Computed values

r²SCAN+rVV10 predicts that triclinic C₁₀H₁₀O₂ in #2 has an elastic constant C45 of 1.5 GPa, an elastic constant C46 of -0.1 GPa and an elastic constant C56 of -2.3 GPa.
r²SCAN+rVV10 predicts that orthorhombic Ba₆SbS₄ in #63 has a log-log slope of magnetic moment versus volume of 0.84 and a K of 35.9 GPa.
r²SCAN+rVV10 predicts that monoclinic Ca₂(CN₂)I₂ in #12 has a cell volume per atom of 25 A^3/atom.
r²SCAN+rVV10 gives monoclinic Na₂ThPa₂Te₆ in #12 a Th 6d projected DOS at the Fermi level (states/eV per Th atom) of 0.61, a Th 5f projected DOS at the Fermi level (states/eV per Th atom) of 0.30, a Pa 6d projected DOS at the Fermi level (states/eV per Pa atom) of 0.49, a Pa 5f projected DOS at the Fermi level (states/eV per Pa atom) of 2.01, a Te 5s projected DOS at the Fermi level (states/eV per Te atom) of 0.005 and a Te 5p projected DOS at the Fermi level (states/eV per Te atom) of 0.074.
DFT (r2SCAN) predicts that Sr7Y6SeF30 in R-3 has a rate of change of the band gap with pressure of 44.7 meV/GPa, a computed change in band gap per unit volumetric strain of -4.18 eV, a computed direct band gap deformation potential ∂Eg,dir/∂ln V of -4.18 eV and a K of 93.6 GPa.
r²SCAN+rVV10 predicts that monoclinic SrTcO₄I in #12 has an effective mass of holes in the c direction of 0.91 m0 and an effective hole mass parallel to b of 26 m0.
hybrid DFT (HSE06) gives orthorhombic Ca₃B₂N₄ in #58 a computed Eg of 3.6 eV.
r²SCAN+rVV10 gives trigonal Y₂S in #164 a dNN(Y–S) of 2.72 Å.